We ran MACE-MPA-0 (machine-learned potential) on ordered Ba2BO3Br0.5Cl0.5 (space group P3m1, no. 156) and found that its bulk modulus is 40 GPa. When Zr2CrMn2Fe (space group C2/m, no. 12) is calculated with SevenNet-0 (machine-learned potential), the polycrystalline transverse sound velocity is 1.784 km/s and the elastic Debye temperature θD is 246.9 K. When beta-cristobalite silicon(IV) oxide (space group I-42d, no. 122) (+2% [110] uniaxial strain) is calculated with optB88-vdW, the strain energy is 0.734 meV/atom and the axial stress under uniaxial loading (tensile positive) is 0.873 GPa. We ran SevenNet-l3i5 (machine-learned potential) on mercury(II) selenide (HgSe) (space group P3_221, no. 154) (-0.75% [1-100] uniaxial strain) and found that its strain energy is 0.054 meV/atom and its axial stress under uniaxial loading (tensile positive) is -0.079 GPa. When Mg5CdO6 (space group P-3m1, no. 164) is calculated with DFT (LDA) (remark: doubtful: it includes the strain energy of another functional's geometry), the ΔHf is -2.74 eV per atom. When Pb3SnO6 (space group R-3, no. 148) (uniaxially strained by +2% along [11-20], zero transverse strain) is calculated with WC, the calculated band gap Eg is 0.80 eV. We ran DFT (LDA) on ordered In0.2Al0.8As0.8Sb0.2 (space group R3m, no. 160) and found that its mean atomic volume is 24.5 Å³/atom. As measured, Pb (Fm-3m) has a bulk modulus of 46 GPa (fcc, 298 K). When Pb (space group Fm-3m) is calculated with DFT (LDA), the bulk modulus is 52 GPa.